According to ωB97X-D3(BJ), gaseous VBr3 (name: vanadium tribromide) has a shortest central atom–ligand distance d(V–Br) of 2.292 angstrom, a longest V–Br distance from the central atom to a ligand of 2.300 angstrom, a min ∠Br-V-Br of 117 ° and a ∠(Br–V–Br)_max of 122 °.